Simulation summary

FeTl3Cl5 in No. 69, Cd dopant on a Tl site (9-fold site), on 1 of 12 sublattice sites by HSE → calculated gap between filled and empty levels 1.042 eV, net spin moment of the cell 15 μB, largest spin moment on one atom 3.557 μB
SnGe3Si6 in No. 44, neutral Ge monovacancy (site 3 of 3), supercell size: 30 atoms by GGA-PBEsol (remark: doubtful: a label or description may not fit the structure that was computed) → calculated gap between filled and empty levels 0.000 eV
BiZnMg, Sb dopant on a Bi site in a sheet, on 1 of 8 sublattice sites by PBEsol+SOC → calculated gap between filled and empty levels 0.000 eV
Mn2Rb3Br7 in No. 139, neutral Mn monovacancy, supercell size: 24 atoms by GGA-PBEsol (remark: not the ground state) → calculated gap between filled and empty levels 0.000 eV, calculated widest gap near the Fermi level 0.342 eV
Al8P3As2Sb3 in No. 8, S dopant on an As site (site 1 of 2), on 1 of 4 sublattice sites by LDA → calculated gap between filled and empty levels 0.000 eV
In2AgSbTe2 in No. 8 by GGA-PBEsol → calculated gap between filled and empty levels 0.128 eV
GaBAs2 in No. 156, N dopant on an As site (site 3 of 6), on 1 of 24 sublattice sites by HISS → calculated gap between filled and empty levels 0.767 eV
hexagonal Mg3BN3, Se dopant on a B site, on 1 of 8 sublattice sites by HSE → calculated gap between filled and empty levels 1.473 eV, net spin moment of the cell 1 μB, largest spin moment on one atom 0.184 μB
NbTe4 in C2/c, Pb substituting for Nb, 1 in 6 by GGA-PBEsol → calculated gap between filled and empty levels 0.000 eV
CdCu2GeSTe3 in No. 8, I dopant on a Te site (site 1 of 2), on 1 of 12 sublattice sites by HSE → calculated gap between filled and empty levels 0.000 eV
stannite SnZnCu2S4, Bi dopant on a S site, on 1 of 16 sublattice sites by HSE → calculated gap between filled and empty levels 0.000 eV
Ga6TeSe2S3 in No. 156, Hg dopant on a Ga site (site 3 of 6), on 1 of 18 sublattice sites by HSE06+D3(BJ) → calculated gap between filled and empty levels 0.000 eV
GeSi13 in Imm2, neutral Si vacancy (site 6 of 7), 70-atom cell by SG4 → calculated gap between filled and empty levels 0.000 eV
Al3Ga4InSb8 in No. 8, Se dopant on a Sb site (site 2 of 8), on 1 of 24 sublattice sites by rev-vdW-DF2 → calculated gap between filled and empty levels 0.000 eV
ZnHgCd2Te4 in No. 38, vanadium dopant on a Zn site, on 1 of 4 sublattice sites by r2SCAN+D3(BJ)-ATM → calculated gap between filled and empty levels 0.148 eV
1T-TiS2, Ge dopant on a S site, on 1 of 18 sublattice sites by r2SCAN+rVV10 → calculated gap between filled and empty levels 0.000 eV